InAs(110) surface without adsorbates, reaction Zn(CH3)2(g) → ZnCH3* + CH3* (dissociative adsorption; ZnCH3 goes to the As atom and CH3 to the In atom) at two bonded surface atoms (bare In and bare As), surface supercell of 1.57 nm² by rev-vdW-DF2//r2SCAN+rVV10 (remark: not checked against measurements) → binding energy before reaction (negative if bound) -0.54 eV, ΔE<sub>rxn</sub> from the separated reactants to the product -0.83 eV
HF<sub>2</sub>⁻-driven aqueous cleavage of the Si-N bond in the Si-rich SiN_x model cluster Si(SiH<sub>3</sub>)<sub>3</sub>-NHSiH<sub>3</sub>, associative pathway, 3 additional explicit waters, etchant concentration 1 mol/L by r2SCAN-D4/SMD//B3LYP-D4 (remark: this method missed its lab check; no saddle was found, so a constrained structure stands in for it) → free energy of the second transition state (Si–N bond breaking) relative to the isolated reactants at 25 °C 12.1 kJ/mol
RuSi (Pm-3m, no. 221), one I atom captured by the Si monovacancy, I coordination: 8 Ru + 6 Si by r2SCAN → Bader charge on I 0.24 e, volume of the I atom's Bader basin 15.4 Å³
monoclinic HfO2 (P21/c), Br on O's site, charge 0, spin 1/2, on the O site with 3 Hf at a mean 2.08 Å, about C1 symmetry, nucleus: Hf with 7 O at 2.05 to 2.26 Å, 5.48 Å from the atom with the most spin by HSE06 (remark: hardly checked against measurements for such a metal; the orbital term is left out, and may be large; the isotropic part lacks core polarization) → isotropic hyperfine coupling constant of ¹⁷⁷Hf 11.4 MHz, ¹⁷⁷Hf dipolar HFC A<sub>dip</sub> (A∥ = A<sub>iso</sub> + 2A_dip) -0.27 MHz